Calculated properties

Task: estimate the r2SCAN result for cubic OsGe (P2_13, #198).
Answer: volume per atom 14.7 Å³ per atom